Within r²SCAN, rhombohedral PdSr2Se (space group No. 166) is found to have a lowest optical-branch frequency at the BZ center (negative for an imaginary mode) of 83.25 cm⁻¹, a directionally averaged lattice thermal conductivity κ_L at 300 K of 3.115 W/m·K, a κ_lat ⊥ c at 300 K of 2.885 W/m·K, a κ_L,c(300 K) of 3.575 W/m·K and an average κ_L at 300 K (isotopically pure) of 3.179 W/m·K.